Simulation summary

| compound | space group | theory | result |
|---|---|---|---|
| La2NiRh2Si3 | Amm2 | DFT (r2SCAN) | NN Ni–Si separation 2.37 angstrom; NN Rh–Si separation 2.40 angstrom; NN La–Si separation 3.10 angstrom |
| RaBi₂O₄ | No. 12 | r2SCAN+rVV10 | NN Bi–O separation 2.02 angstrom; NN Ra–O separation 2.72 angstrom |
| V₃Co₂₀B₆ | No. 225 | DFT (r2SCAN) | NN Co–B separation 2.06 angstrom; NN V–Co separation 2.34 angstrom |
| V₃F₁₀ | No. 51 | r2SCAN+U | NN V–F separation 1.88 angstrom |
| V₂CrIr₅ | No. 55 | DFT (r2SCAN) | NN V–Ir separation 2.63 angstrom; NN Cr–Ir separation 2.65 angstrom |
| ZrMn₃P₂ | No. 12 | DFT (r2SCAN) | NN Mn–P separation 2.21 angstrom; NN Zr–P separation 2.73 angstrom |
| CrNiSi | No. 189 | DFT (r2SCAN) | NN Ni–Si separation 2.27 angstrom; NN Cr–Si separation 2.51 angstrom |
| NiAu₃ | No. 139 | DFT (r2SCAN) | minimum Au–Au interatomic distance 2.81 angstrom; NN Ni–Au separation 2.81 angstrom |
| MgCu₅Zn₇ | No. 44 | DFT (r2SCAN) | minimum Cu–Cu interatomic distance 2.45 angstrom; NN Cu–Zn separation 2.46 angstrom; NN Mg–Zn separation 2.83 angstrom |
| K₂CaSnTe₄ | No. 121 | r2SCAN+rVV10 | NN Sn–Te separation 2.78 angstrom; NN Ca–Te separation 3.10 angstrom; NN K–Te separation 3.54 angstrom |
| CdNi₂AsO₆ | No. 1 | r2SCAN+U | NN As–O separation 1.79 angstrom; NN Ni–O separation 1.87 angstrom; NN Cd–O separation 2.15 angstrom |
| PbEuI₄ | No. 12 | r2SCAN+rVV10 | NN Eu–I separation 3.23 angstrom; NN Pb–I separation 3.23 angstrom |
| BaSrAuI | R3m | r2SCAN+rVV10 | NN Sr–Au separation 3.13 angstrom; NN Ba–Au separation 3.20 angstrom; NN Sr–I separation 3.63 angstrom |
| Ca₃Cu₂Ga₇ | No. 166 | DFT (r2SCAN) | NN Cu–Ga separation 2.50 angstrom; minimum Ga–Ga interatomic distance 2.68 angstrom; NN Ca–Cu separation 3.17 angstrom; NN Ca–Ga separation 3.20 angstrom |
| NaAmTiO₄ | No. 11 | DFT (r2SCAN) | NN Ti–O separation 1.74 angstrom; NN Am–O separation 2.27 angstrom; NN Na–O separation 2.27 angstrom |
| EuSn3I8 | R-3m | r2SCAN+rVV10 | NN Sn–I separation 3.19 angstrom; NN Eu–I separation 3.22 angstrom |